Computed values

C–N bond cleavage in chemisorbed CN, leaving C and N adatoms on Ru(10$\bar{1}$5)
functional: optB88-vdW//rev-vdW-DF2
remark: the same calculation in rev-vdW-DF2 missed its lab check
activation barrier relative to the adsorbed reactant: 1.41 eV

SiH$_{2}$CH$_{2}$CHCH$_{2}$(ads) → SiHCH$_{2}$CHCH$_{2}$(ads) + H(ads) on Ni-terminated δ-Ni$_{2}$Si(100) (axes b < a < c)
functional: optB88-vdW//rev-vdW-DF2
remark: the same calculation in rev-vdW-DF2 missed its lab check
activation barrier relative to the adsorbed reactant: 0.43 eV